## anatase TiO2(001) hydroxylated to 4.7 terminal OH groups/nm², surface Ti atom (bonded to 5 O; 1.7 Å below the surface's top heavy atom; one of 9 alike)
PBEsol ΔSCF on r2SCAN+rVV10 geometries results
remark: the real surface's full reconstruction is left out; its calibration, in a metal, may not carry over; less sure for a transition metal in a compound
binding energy E_b of the titanium 2p3/2 level with respect to the vacuum level on a scale anchored to one measured peak: 462.79 eV